Simulation summary

crystal, system, method, remark, specific resistance added to the clean boundary's [fΩ m²], specific resistance [fΩ m²], mean electron reflection probability [%], Landauer conductance per area [×10¹⁵ S/m²]
Zn at the Σ13 (510)[001] symmetric tilt grain boundary in bcc Mo, "substituting for Mo, 3.95 solute atoms per nm²", r2SCAN + Landauer transport, this method missed its lab check on pure metals' clean boundaries; the solute changed the boundary's structure; may not be converged, 0.286, 0.874, 51.9, 0.5941
manganese at a Σ7 (0001) twist boundary in hexagonal close-packed ruthenium, "substitutional at Ru site, 2.26 solute atoms/nm²", PBEsol + Landauer transport, the same calculation in r2SCAN missed its lab check on pure metals' clean boundaries; the functionals differ widely on the added resistance; what a magnetic solute adds depends strongly on the functional; may not be converged, 0.058, 0.683, 53.4, 0.7816
substitutional Ag (Si site) at the (011) twin boundary of NiSi in the MnP structure, boundary loaded with 1.51 solute atoms per nm², r2SCAN + Landauer transport, this method missed its lab check on pure metals' clean boundaries; the solute hardly binds there; the solute's site lies off the boundary plane; may not be converged, 0.55, 2.39, 57.3, 0.2400
Ta at the Σ5 (001) twist grain boundary in fcc Cu, "substituting for Cu, 3.13 solute atoms per nm²", r2SCAN + Landauer transport, this method missed its lab check on pure metals' clean boundaries; may not be converged, 0.868, 1.03, 53.2, 0.5181
W at the Σ5 (001) twist grain boundary in fcc Ir, "substituting for Ir, 2.71 solute atoms per nm²", r2SCAN + Landauer transport, this method missed its lab check on pure metals' clean boundaries; may not be converged, 0.128, 0.732, 59.7, 0.8160
Sn on Si sites of the (131) twin boundary in the C54 polymorph of TiSi2, "2.74 solute atoms nm⁻², cell setting with a shortest and c longest", LAK + Landauer transport, the same calculation in r2SCAN missed its lab check on pure metals' clean boundaries; may not be converged, -0.21, 1.70, 51.7, 0.3037
Ag at the Σ = 5 (310)[001] symmetric tilt grain boundary in bcc W, "substitutional at W site, 1.26 solute atoms/nm²", r2SCAN + Landauer transport, this method missed its lab check on pure metals' clean boundaries; may not be converged, 0.24, 1.38, 54.5, 0.3956